DFT results

Task: estimate the rev-vdW-DF2 result for the reaction CHCC* → CHC* + C* on Mo(111).
Answer: TS bond distance of the cleaving C–C bond 2.00 Å, rigid-slab imaginary frequency at the first-order saddle point, given as a positive number 311 cm^-1, q_ads(TS), net Bader charge -1.98 e and zero-point energy correction to the forward activation energy -0.04 eV

Task: estimate the rev-vdW-DF2 result for the reaction chain-C6* → CCCC* + C2* on Ru(0001) (chain-C6: a chain of bare carbon atoms).
Answer: TS bond distance of the cleaving C–C bond 2.02 Å, rigid-slab imaginary frequency at the first-order saddle point, given as a positive number 366 cm^-1, q_ads(TS), net Bader charge -1.87 e and zero-point energy correction to the forward activation energy -0.05 eV

Q: What does rev-vdW-DF2 give for the reaction CCHCHCHCCHCHC* → CHCHCHC* + CCHCHC* on Rh(111) precovered with 4.0 N per nm² (1.01 nm² cell) (remark: the layer rearranges into a higher form than its reference, and a lower one may exist)?
A: The TS bond distance of the cleaving C–C bond is 2.16 Å, the rigid-slab imaginary frequency at the first-order saddle point, given as a positive number is 179 cm^-1, the q_ads(TS), net Bader charge is -0.79 e and the zero-point energy correction to the forward activation energy is -0.09 eV.

Q: What does rev-vdW-DF2 give for scission of surface-bound CCHCC into surface-bound CCHC and a carbon adatom on Ir(211)?
A: The TS bond distance of the cleaving C–C bond is 2.15 Å, the rigid-slab imaginary frequency at the first-order saddle point, given as a positive number is 391 cm^-1, the q_ads(TS), net Bader charge is -0.99 e and the zero-point energy correction to the forward activation energy is -0.06 eV.